{"formula": "SrSnO2", "sg": "P4mm", "xc": "optB88-vdW", "remark": "doubtful: the cell is unstable against strain in DFT", "shear modulus (VRH average) [GPa]": 19.95, "Hill-averaged Young's modulus [GPa]": 51.44, "C11 [GPa]": 94.32, "C12 [GPa]": 71.64, "C13 [GPa]": 34.95, "C33 [GPa]": 27.38}
{"formula": "GeSi5", "sg": "I-4m2", "xc": "PET-OMat-S (machine-learned potential)", "shear modulus (VRH average) [GPa]": 58.17, "Hill-averaged Young's modulus [GPa]": 141.3, "C11 [GPa]": 169.3, "C12 [GPa]": 26.25, "C13 [GPa]": 53.24, "C33 [GPa]": 140.0}
{"formula": "In4GaAlSb6", "sg": "Cm", "xc": "PET-MAD-S 1.6 (machine-learned potential)", "shear modulus (VRH average) [GPa]": 23.18, "Hill-averaged Young's modulus [GPa]": 59.27, "Poisson's ratio (Voigt–Reuss–Hill average)": 0.278, "Vickers hardness predicted by an empirical model [GPa]": 3.501, "longitudinal wave velocity of the polycrystalline aggregate [km s⁻¹]": 3.739, "vt (polycrystal) [km s⁻¹]": 2.072}
{"formula": "BaFe2ZrO6", "sg": "P4/mmm", "xc": "PET-OMat-S (machine-learned potential)", "shear modulus (VRH average) [GPa]": 56.01, "Hill-averaged Young's modulus [GPa]": 149.1, "C11 [GPa]": 244.5, "C12 [GPa]": 123.7, "C13 [GPa]": 82.10, "C33 [GPa]": 259.2}